compound, symmetry, theory, d ln M/d ln V, B [GPa]
CrNb₃Se₆, "P6₃22, no. 182", r2SCAN, 1.25, 69.6
Sc₂TiMnSi₂, "P-4m2, no. 115", r2SCAN, 1.28, 96.5